DFT results

We ran LAK on r2SCAN geometries on an O atom (bonded to 1 In, 1 Ga and 1 Zn; 3.31 Å from the defect) at interstitial H (charge -1; as a hydroxyl; nearest metals Ga at 2.4 Å, In at 2.5 Å, Zn at 2.6 Å, In at 2.7 Å and Zn at 2.7 Å) in amorphous InGaZnO$_4$ generated with a cooling rate of 270 K/ps (remark: such values missed their lab check; a learned potential made the glass; it may ionize in a larger cell; metals trap two of the electrons, and in HSE06 such forms are almost never as stable as charge +1; includes a lasting rearrangement of the glass) and found that its C_Q (e²qQ/h) of ¹⁷O is 4.85 MHz. We ran r2SCAN with semicore states on an O atom (bonded to 1 In and 3 Zn at 1.84 to 2.21 Å) in amorphous mixed oxide of indium, gallium and zinc in the atomic proportions 1:1:2 (defect-free, quenched sample 1) (remark: such values missed their lab check; a learned potential made the glass) and found that its C_Q (e²qQ/h) of ¹⁷O is 2.63 MHz.